SiH3(NMe2) adsorbed on amorphous Si3N4 with 4.3 F and 4.3 NH per nm², coverage 0.86 per nm², intact by HSE06-D3//r2SCAN+rVV10 (remark: not checked against measurements; one small patch, and a learned potential made the glass; the surface is metastable, as it has a lower form) => adsorbate binding energy E$_b$ (more negative = stronger binding) -0.76 eV
HfCp(NMe2)3 adsorbed on amorphous HfO2 with 6.7 F per nm², coverage 0.84 per nm², intact by RPBE-D3//r2SCAN+rVV10 (remark: not checked against measurements; one small patch, and a learned potential made the glass; the surface is metastable, as it has a lower form) => adsorbate binding energy E$_b$ (more negative = stronger binding) -1.73 eV
adsorbed cyclo[CH(CH$_2$CH$_3$)CH$_2$CH$_2$CH$_2$CH$_2$] on the Al-terminated NiAl(100) surface by rev-vdW-DF2 (remark: this method missed its lab check) => adsorption energy ΔE$_{ads}$ (exothermic negative) -0.55 eV, formation energy ΔE$_f$ with respect to gaseous CH$_4$ and H$_2$ 4.08 eV
Si$_3$H$_8$ on Ru/Si-terminated RuSi(110) (CsCl type) with 7.2 Cl/nm² precoverage, 0.97 nm² cell by optB88-vdW//rev-vdW-DF2 (remark: the same calculation in rev-vdW-DF2 missed its lab check on clean surfaces; the surface itself rearranges; the layer rearranges into a higher form than its reference, and a lower one may exist; it may split as it lands) => adsorption energy ΔE$_{ads}$ (exothermic negative) -2.12 eV
Si2H6 adsorbed on Si-terminated tetragonal MoSi2(112) precovered with 4.0 PF3 per nm², 1.24 nm² cell by optB88-vdW//rev-vdW-DF2 (remark: the same calculation in rev-vdW-DF2 missed its lab check on clean surfaces; the surface itself rearranges; the layer rearranges into a lower form than its reference; an adsorbed state may be short-lived; the layer has a lower arrangement that the search missed; the search may have missed a lower arrangement of the layer) => adsorption energy ΔE$_{ads}$ (exothermic negative) -0.63 eV, shift in adsorption energy vs. the clean surface (positive if weaker) -0.17 eV
Cl$_2$ over fluorinated rutile TiO$_2$(110) bearing F at 5.2 nm⁻² in terminal and 5.2 nm⁻² in bridging sites, coverage 0.87 per nm², intact by r2SCAN+rVV10 (remark: not checked against measurements; depends on the slab's thickness; the surface is metastable, as it has a lower form) => adsorbate binding energy E$_b$ (more negative = stronger binding) -0.27 eV
atomic Cl adsorbed on Si-terminated MnP-type RhSi(011) (axes b < a < c) precovered with 4.4 CH2CHCH2 per nm², 1.58 nm² cell by rev-vdW-DF2 (remark: this method missed its lab check on clean surfaces; the layer rearranges into a higher form than its reference, and a lower one may exist) => adsorption energy ΔE$_{ads}$ (exothermic negative) -2.90 eV, shift in adsorption energy vs. the clean surface (positive if weaker) 0.73 eV
pyridine adsorbed on α-quartz SiO2(10-10) with 7.6 vicinal silanols per nm², coverage 0.76 per nm², intact by HSE06-D3//r2SCAN+rVV10 (remark: the same calculation in r2SCAN+rVV10 missed its lab check) => adsorbate binding energy E$_b$ (more negative = stronger binding) -0.84 eV
O$_2$ on GaAs(100) (2×2) with As dimers each bearing a single H, coverage 0.78 per nm², intact by HSE06-D3//r2SCAN+rVV10 (remark: not checked against measurements; a bond of the surface opens) => adsorbate binding energy E$_b$ (more negative = stronger binding) -0.90 eV
Co(iPr-amd)2 adsorbed on Co/Si-terminated CoSi(100) precovered with 3.8 I per nm², 1.56 nm² cell, iPr-amd: N,N'-diisopropylacetamidinate by rev-vdW-DF2 (remark: this method missed its lab check on clean surfaces; the search may have missed a lower arrangement of the layer) => adsorption energy ΔE$_{ads}$ (exothermic negative) -2.04 eV
CO on the (001) face of Al/Cu-terminated η2-CuAl in the b < c < a setting by rev-vdW-DF2 (remark: this method missed its lab check) => adsorption energy ΔE$_{ads}$ (exothermic negative) -0.77 eV, ΔE$_f$ (vs. CH$_4$(g), H$_2$O(g), H$_2$(g)) 1.99 eV
H$_2$O adsorbed on the Al-terminated Ni$_2$Al$_3$(10-11) surface by rev-vdW-DF2 (remark: this method missed its lab check) => adsorption energy ΔE$_{ads}$ (exothermic negative) -0.74 eV
adsorbed MoCl$_5$ on Mo(321) with preadsorbed NH at 10.8 per nm², 1.11 nm² cell by rev-vdW-DF2 (remark: this method missed its lab check on clean surfaces; the layer rearranges into a higher form than its reference, and a lower one may exist) => adsorption energy ΔE$_{ads}$ (exothermic negative) -3.77 eV
MoOCl4 adsorbed on Si-terminated Mo3Si(110) precovered with 7.4 Cl per nm², 1.35 nm² cell by RPBE//rev-vdW-DF2 (remark: the same calculation in rev-vdW-DF2 missed its lab check on clean surfaces; the layer rearranges into a higher form than its reference, and a lower one may exist) => adsorption energy ΔE$_{ads}$ (exothermic negative) 0.48 eV
NF$_3$ on hydroxylated β-Ga$_2$O$_3$(010) with 5.8 μ1-OH and 5.8 bridging OH per nm², coverage 0.73 per nm², intact by HSE06-D3//r2SCAN+rVV10 (remark: not checked against measurements; at best metastable, as a reacted form is lower in r2SCAN+rVV10) => adsorbate binding energy E$_b$ (more negative = stronger binding) -0.19 eV
O$_3$ on Ir(111) in the presence of preadsorbed EtCp (1.2 ligands/nm²), 1.61 nm² cell by optB88-vdW//rev-vdW-DF2 (remark: the same calculation in rev-vdW-DF2 missed its lab check on clean surfaces; an adsorbed state may be short-lived; it may split as it lands) => adsorption energy ΔE$_{ads}$ (exothermic negative) -3.08 eV